hexagonal YCuSi in P6_3/mmc, No. 194 by r2SCAN meta-GGA -> magnetization M 0.00 Bohr magnetons per atom
Sc3Zr3N4 in C2/m by r2SCAN meta-GGA -> magnetization M 0.00 Bohr magnetons per atom
rhombohedral sodium azide in R-3m, No. 166 by r²SCANh -> magnetization M 0.00 Bohr magnetons per atom
cubic Tm3InC in Pm-3m, No. 221 by r2SCAN meta-GGA (remark: 4f moments left out) -> magnetization M 0.00 Bohr magnetons per atom
Sr2CdO2I2 in C2/m by HSEsol -> magnetization M 0.00 Bohr magnetons per atom
tetragonal NiNbO4 in I4_1md, No. 109 by r2SCAN meta-GGA -> magnetization M 0.17 Bohr magnetons per atom
hexagonal TcRu3 in P6_3/mmc, No. 194 by r2SCAN meta-GGA -> magnetization M 0.00 Bohr magnetons per atom
scheelite-type hafnium(IV) silicate in I4_1/a, No. 88 by r2SCAN meta-GGA -> magnetization M 0.00 Bohr magnetons per atom
triclinic Hg4In3 in P-1, No. 2 by r2SCAN meta-GGA -> magnetization M 0.00 Bohr magnetons per atom
Mn3Fe4V6O24 in P-1 by r²SCAN+U -> magnetization M 0.00 Bohr magnetons per atom
orthorhombic HfZr2Ni in Cmcm, No. 63 by r2SCAN meta-GGA -> magnetization M 0.00 Bohr magnetons per atom
Li4Sr3Si2N6 in C2/m by r2SCAN meta-GGA -> magnetization M 0.00 Bohr magnetons per atom